[r2SCAN] tetragonal Cs2 Sn1 Te4 Zn1(110) surface (I-42m, #121): valence band maximum below the vacuum level = 3.1 eV
[r²SCAN+rVV10] orthorhombic K1 Pb3 Te4(221) surface (Cmmm, #65): valence band maximum below the vacuum level = 4.2 eV